Simulation summary

MnTe<sub>5</sub> (Cmmm) by r2SCAN meta-GGA (remark: not the ground state) -> magnetic moment 0.72 μB/atom
AgNCO (R3m) by r2SCAN meta-GGA -> ρ 4.178 g/cc, ⟨d<sub>NN</sub>⟩ 1.491 Å, a 3.661 Å, c-axis lattice parameter 15.39 Å, mean Ag-site bond distance (CN = 6) 2.529 Å
Sc<sub>2</sub>Ag<sub>2</sub>Cu<sub>2</sub>CdIn (P-4m2) by DFT (PBEsol) -> average DOS within approximately ±0.2 eV of the Fermi level 0.516 states/eV per atom, isotropic shear modulus μ (Hill approximation) 35.12 GPa, VRH-averaged elastic modulus E 94.67 GPa, second-order elastic constant C<sub>11</sub> 172.1 GPa, second-order elastic constant C<sub>12</sub> 43.42 GPa, second-order elastic constant C<sub>13</sub> 94.74 GPa
BiTiO<sub>3</sub> (P6<sub>3</sub>/mmc) by r2SCAN meta-GGA -> spectral reflectance at 589 nm 15.11 %, optical constant n at 589 nm 1.008, k (589 nm) 0.847, optical constant n at 193 nm 2.214, k (193 nm) 1.539